Computed values

KBaCuH$_{4}$ (P2$_{1}$/m) / DFT-r2SCAN / average net Bader charge per K atom 0.82 e / average net Bader charge per Ba atom 1.40 e / average net Bader charge per Cu atom 0.08 e / average net Bader charge per H atom -0.58 e
C$_{2}$H$_{4}$CuN$_{8}$O$_{2}$ (P$\bar{1}$) / r2SCAN+rVV10 / average net Bader charge per Cu atom 1.25 e / average net Bader charge per C atom 1.08 e / average net Bader charge per O atom -1.24 e / average net Bader charge per N atom -0.44 e / average net Bader charge per H atom 0.64 e
CuAu$_{6}$Ga (I4/mmm) / DFT-r2SCAN / average net Bader charge per Cu atom 0.36 e / average net Bader charge per Au atom -0.19 e / average net Bader charge per Ga atom 0.78 e
C$_{8}$H$_{6}$Mn$_{2}$O$_{6}$S$_{3}$ (P2$_{1}$/m) / r2SCAN+rVV10 / average net Bader charge per Mn atom 1.03 e / average net Bader charge per H atom 0.09 e / average net Bader charge per C atom 0.67 e / average net Bader charge per O atom -1.20 e / average net Bader charge per S atom -0.26 e
spinel CuV$_{2}$S$_{4}$ / DFT-r2SCAN / average net Bader charge per Cu atom 0.62 e / average net Bader charge per V atom 1.58 e / average net Bader charge per S atom -0.94 e
AcCr$_{4}$Am$_{3}$O$_{12}$ (Pm) / r2SCAN+U / average net Bader charge per Cr atom 1.85 e / average net Bader charge per Ac atom 2.26 e / average net Bader charge per Am atom 2.08 e / average net Bader charge per O atom -1.33 e
BaSr$_{2}$Po$_{3}$ (P$\bar{3}$m1) / r2SCAN+rVV10 / average net Bader charge per Ba atom 1.37 e / average net Bader charge per Sr atom 1.47 e / average net Bader charge per Po atom -1.43 e
HfTiInN (P-3m1) / DFT-r2SCAN / average net Bader charge per Hf atom 1.41 e / average net Bader charge per Ti atom 1.43 e / average net Bader charge per In atom -0.86 e / average net Bader charge per N atom -1.98 e
C$_{2}$H$_{7}$N$_{7}$O (P2$_{1}$/c) / r2SCAN+rVV10 / average net Bader charge per C atom 1.83 e / average net Bader charge per H atom 0.50 e / average net Bader charge per O atom -1.30 e / average net Bader charge per N atom -0.84 e
BaFe$_{2}$AsP (I4mm) / DFT-r2SCAN / average net Bader charge per Ba atom 1.34 e / average net Bader charge per Fe atom 0.54 e / average net Bader charge per As atom -1.15 e / average net Bader charge per P atom -1.26 e
Ba$_{2}$Pd$_{3}$AuGa$_{4}$ (P$\bar{4}$m2) / DFT-r2SCAN / average net Bader charge per Ba atom 1.27 e / average net Bader charge per Pd atom -0.84 e / average net Bader charge per Au atom -0.90 e / average net Bader charge per Ga atom 0.22 e
C$_{9}$H$_{5}$O$_{5}$Re (P$\bar{1}$) / r2SCAN+rVV10 / average net Bader charge per Re atom 1.30 e / average net Bader charge per H atom 0.24 e / average net Bader charge per C atom 0.40 e / average net Bader charge per O atom -1.22 e
BaCuCrSe$_{3}$ (P2$_{1}$/m) / DFT-r2SCAN / average net Bader charge per Ba atom 1.43 e / average net Bader charge per Cu atom 0.32 e / average net Bader charge per Cr atom 1.28 e / average net Bader charge per Se atom -1.01 e
Pu2IBr3 (C2/m) / r2SCAN+rVV10 / average net Bader charge per Pu atom 1.42 e / average net Bader charge per I atom -0.67 e / average net Bader charge per Br atom -0.73 e
Mg$_{2}$AuZn (Fm$\bar{3}$m) / DFT-r2SCAN / average net Bader charge per Mg atom 1.59 e / average net Bader charge per Au atom -2.30 e / average net Bader charge per Zn atom -0.88 e
La3PuS4 (C2/m) / DFT-r2SCAN / average net Bader charge per La atom 1.59 e / average net Bader charge per Pu atom 1.46 e / average net Bader charge per S atom -1.56 e
Mn2AuC (R-3m) / DFT-r2SCAN / average net Bader charge per Mn atom 1.03 e / average net Bader charge per Au atom -0.65 e / average net Bader charge per C atom -1.41 e
La$_{4}$As$_{3}$ (I$\bar{4}$3d) / r2SCAN+rVV10 / average net Bader charge per La atom 1.34 e / average net Bader charge per As atom -1.79 e
NaVO(PO$_{4}$) (sodium vanadyl phosphate) (P2$_{1}$/c) / r2SCAN+U / average net Bader charge per Na atom 0.90 e / average net Bader charge per V atom 2.25 e / average net Bader charge per P atom 3.88 e / average net Bader charge per O atom -1.41 e
Sr$_{3}$Au$_{4}$Zn$_{2}$ (C2/m) / DFT-r2SCAN / average net Bader charge per Sr atom 1.41 e / average net Bader charge per Au atom -1.10 e / average net Bader charge per Zn atom 0.09 e
Ca$_{4}$Sn$_{2}$N (I4$_{1}$/amd) / DFT-r2SCAN / average net Bader charge per Ca atom 1.33 e / average net Bader charge per Sn atom -1.64 e / average net Bader charge per N atom -2.05 e
Y$_{3}$Pt$_{12}$Sn (P4/mmm) / DFT-r2SCAN / average net Bader charge per Y atom 1.80 e / average net Bader charge per Pt atom -0.55 e / average net Bader charge per Sn atom 1.24 e
Fr$_{2}$EuH$_{4}$ (I4/mmm) / r2SCAN+rVV10 / average net Bader charge per Fr atom 0.75 e / average net Bader charge per Eu atom 1.47 e / average net Bader charge per H atom -0.74 e
Mg$_{6}$AgSn (P4/mmm) / DFT-r2SCAN / average net Bader charge per Mg atom 1.19 e / average net Bader charge per Ag atom -3.87 e / average net Bader charge per Sn atom -3.27 e
Na$_{3}$Sc$_{2}$PuTe$_{6}$ (C2/m) / r2SCAN+rVV10 / average net Bader charge per Na atom 0.85 e / average net Bader charge per Sc atom 1.72 e / average net Bader charge per Pu atom 1.59 e / average net Bader charge per Te atom -1.26 e
Cs$_{2}$PbCuCl$_{5}$ (Cmc2$_{1}$) / r2SCAN+rVV10 / average net Bader charge per Cs atom 0.86 e / average net Bader charge per Pb atom 1.29 e / average net Bader charge per Cu atom 0.60 e / average net Bader charge per Cl atom -0.72 e
Ca$_{2}$GeN (Cmcm) / DFT-r2SCAN / average net Bader charge per Ca atom 1.38 e / average net Bader charge per Ge atom -0.80 e / average net Bader charge per N atom -1.96 e
AcTiO$_{2}$N (P2$_{1}$) / DFT-r2SCAN / average net Bader charge per Ac atom 2.22 e / average net Bader charge per Ti atom 2.18 e / average net Bader charge per O atom -1.38 e / average net Bader charge per N atom -1.63 e
RbKYb$_{2}$P$_{2}$ (P4mm) / r2SCAN+rVV10 / average net Bader charge per Rb atom 0.69 e / average net Bader charge per K atom 0.74 e / average net Bader charge per Yb atom 1.31 e / average net Bader charge per P atom -2.02 e
LaY$_{3}$Cr$_{4}$O$_{12}$ (Pm) / r2SCAN+U / average net Bader charge per La atom 2.13 e / average net Bader charge per Y atom 2.24 e / average net Bader charge per Cr atom 1.85 e / average net Bader charge per O atom -1.35 e
In6GaBi4 (P-6m2) / r2SCAN+rVV10 / average net Bader charge per In atom 0.14 e / average net Bader charge per Ga atom -0.05 e / average net Bader charge per Bi atom -0.19 e
V$_{5}$Se$_{8}$ (C2/m) / DFT-r2SCAN / average net Bader charge per V atom 1.38 e / average net Bader charge per Se atom -0.86 e